1. chalcopyrite CdSiAs<sub>2</sub> in I-42d: r2SCAN optical dielectric constant calculated with r2SCAN 11.28; vs lab value: electronic permittivity = 11.6 (in the basal plane)
2. OsNa<sub>2</sub>O<sub>4</sub> in P-62m: r2SCAN optical dielectric constant calculated with r2SCAN 4.75